First-principles data

hexagonal Ca₂Mg₃Al (space group P6₃/mmc)
functional: r2SCAN
width of the hyperbolic range of photon energy: 0.00 eV
chroma C*: 1
lightness L*: 88
redness a*: 0.00
yellowness b*: 1
least plasma energy over polarisations: 3.12 eV

tetragonal SrPt₂Ge₂ (space group I4/mmm)
functional: r2SCAN
width of the hyperbolic range of photon energy: 0.00 eV
chroma C*: 15
lightness L*: 73
redness a*: 0.00
yellowness b*: 15
least plasma energy over polarisations: 5.13 eV